First-principles data

The ligand transfer F* + GeCl4 → Cl* + GeFCl3, which hands Cl to a top Si atom (originally bonded to 3 N and 1 F) on β-Si3N4(0001) with 6.0 F and 6.0 NH per nm² (1.50 nm² cell) was studied in r2SCAN+rVV10, where its length of the Cl–Si bond formed in the reaction, in the product geometry equals 2.07 Å.